Calculated properties

Calculations on the reaction OH* + pyrrole → NC4H4* + H2O on methylated amorphous SiO2 as a model for SiOCH, with 2.8 Si–CH3 nm⁻² and 1.4 OH nm⁻² (1.45 nm² surface unit cell) with r2SCAN+rVV10 (remark: one patch of a glass that a learned potential made; the slab may have a lower form) yield a H–O separation at the saddle point for the bond that forms of 1.13 angstrom, a Si–N separation at the saddle point for the bond that forms of 2.03 angstrom, a d_TS(N–H) of the bond cleaved in the reaction of 1.39 angstrom, a d_TS(Si–O) of the bond cleaved in the reaction of 1.79 angstrom, a TS imaginary frequency (lower bound) of 1003 1/cm and a zero-point energy of the transition state less that of the separated reactants of -0.08 eV.